{"formula": "Al2NiPt2Ru3", "sg": "P4/mmm", "xc": "PET-OMat-S (machine-learned potential)", "elastic constant C44 [GPa]": 154.9, "Poisson's ratio (Hill average)": 0.286, "longitudinal speed of sound in a polycrystal [km/s]": 5.467, "transverse speed of sound in a polycrystal [km/s]": 2.994, "elastic Debye temperature [K]": 414.8}
{"formula": "Zr2CdAl", "sg": "P4/mmm", "xc": "SevenNet-l3i5 (machine-learned potential)", "elastic constant C44 [GPa]": 46.70, "Poisson's ratio (Hill average)": 0.344, "longitudinal speed of sound in a polycrystal [km/s]": 4.516, "transverse speed of sound in a polycrystal [km/s]": 2.202, "elastic Debye temperature [K]": 269.1}
{"formula": "ZnMgSe2", "sg": "I-42d", "xc": "SevenNet-0 (machine-learned potential)", "elastic constant C44 [GPa]": 27.80, "Poisson's ratio (Hill average)": 0.332, "longitudinal speed of sound in a polycrystal [km/s]": 4.346, "transverse speed of sound in a polycrystal [km/s]": 2.181, "elastic Debye temperature [K]": 248.1}
{"formula": "copper", "xc": "PBEsol", "elastic constant C44 [GPa]": 91.79, "Poisson's ratio (Hill average)": 0.342, "longitudinal speed of sound in a polycrystal [km/s]": 5.142, "transverse speed of sound in a polycrystal [km/s]": 2.519, "elastic Debye temperature [K]": 373.9, "experiment": "C44 = 75.5 GPa (fcc, single crystal, 298 K), Poisson's ratio = 0.343 (rolled), longitudinal speed of sound = 4700 m/s (mean value), transverse speed of sound = 2325 m/s (293 K), Debye temperature = 315 K (fcc, mean value)"}
{"formula": "CuIn2Co2", "sg": "R3m", "xc": "MACE-MPA-0 (machine-learned potential)", "elastic constant C44 [GPa]": 40.75, "Poisson's ratio (Hill average)": 0.382, "longitudinal speed of sound in a polycrystal [km/s]": 3.843, "transverse speed of sound in a polycrystal [km/s]": 1.681, "elastic Debye temperature [K]": 225.3}
{"formula": "Al2Se3", "sg": "I41md", "xc": "MACE-MPA-0 (machine-learned potential)", "elastic constant C44 [GPa]": 13.32, "Poisson's ratio (Hill average)": 0.299, "longitudinal speed of sound in a polycrystal [km/s]": 3.498, "transverse speed of sound in a polycrystal [km/s]": 1.871, "elastic Debye temperature [K]": 203.9}
{"formula": "CdMn2Ti", "sg": "P4/mmm", "xc": "MACE-MPA-0 (machine-learned potential)", "elastic constant C44 [GPa]": 90.04, "Poisson's ratio (Hill average)": 0.310, "longitudinal speed of sound in a polycrystal [km/s]": 4.676, "transverse speed of sound in a polycrystal [km/s]": 2.452, "elastic Debye temperature [K]": 327.0}
{"formula": "FeMoTa2", "sg": "Fm-3m", "xc": "PBEsol", "elastic constant C44 [GPa]": 89.65, "Poisson's ratio (Hill average)": 0.304, "longitudinal speed of sound in a polycrystal [km/s]": 5.305, "transverse speed of sound in a polycrystal [km/s]": 2.816, "elastic Debye temperature [K]": 379.5}